{"formula": "(001) GaRuLa surface", "sg": "P4/nmm, tetragonal", "xc": "RPBE", "non-dissociative N2 adsorption energy with the RPBE functional [eV]": -0.11}
{"formula": "(102) InCd2LiTe4 surface", "sg": "I-42m, tetragonal", "xc": "r2SCAN+rVV10", "surface energy per unit area [J/m2]": 0.41}
{"formula": "(0001) C40 CrSi2 surface", "case": "no spin", "xc": "r2SCAN", "surface energy per unit area [J/m2]": 2.00}
{"formula": "Al2BaSe4", "sg": "Cccm, orthorhombic", "xc": "r2SCAN", "E_form [eV/atom]": -1.53}
{"formula": "SiH2(N1CCCCC1)2 (temp. 100°C)", "xc": "B3LYP-D3(BJ) energies with OrbMol vibrations in transition-state theory and a hole-coating simulation", "log10 of the coated area fraction on the slower surface": -8.96}
{"formula": "(103) Au2SrSi2 surface", "sg": "I4/mmm, tetragonal", "xc": "PBE", "surface energy per unit area [J/m2]": 0.67}
{"formula": "In2Ni11Te4", "sg": "Amm2, orthorhombic", "xc": "r2SCAN+rVV10", "volume [Å^3/atom]": 15.7}
{"formula": "MnClF", "sg": "P4/mmm, tetragonal", "xc": "r2SCAN+rVV10", "volume [Å^3/atom]": 17.7}
{"formula": "CdTl2O2Cl4", "sg": "Cm, monoclinic", "xc": "r2SCAN+rVV10", "magnetic moment per atom [μB per atom]": 0.00}
{"formula": "Ca2P2F13Cl", "sg": "P-1, triclinic", "xc": "HSE06", "computed minimum vertical gap between the valence and conduction bands [eV]": 7.45, "D_calc [g/cc]": 2.77}
{"formula": "AgPdH", "sg": "P4/mmm, tetragonal", "xc": "r2SCAN", "volume [Å^3/atom]": 11.6}
{"formula": "ScBa3Te2Se3", "sg": "P63/mcm, hexagonal", "xc": "r2SCAN+rVV10", "volume [Å^3/atom]": 31.2}
{"formula": "V2TlCs3O6F2", "sg": "C2, monoclinic", "xc": "r2SCAN", "volume [Å^3/atom]": 21.4}
{"formula": "Ga7ZnTe8", "sg": "R3m, rhombohedral", "xc": "r2SCAN", "E_form [eV/atom]": -0.41}
{"formula": "In2ZrBr6", "sg": "I4/m", "xc": "HSE06", "computed band-gap energy [eV]": 2.98}
{"formula": "ZnTe–CdTe alloy (20% CdTe) with Li and S doping concentrations of 10^18.2 and 10^20.7 cm⁻³, respectively, grown at 770 °C with anion share 0.96", "xc": "VASP (PBEsol with hybrid band edges)", "log10 of the hole concentration in cm⁻³": 17.87, "common logarithm of the compensating charge per cubic centimetre": 17.41, "decimal logarithm of the solubility in atoms per cubic centimetre": 19.88, "dopant supersaturation [eV]": 0.0288}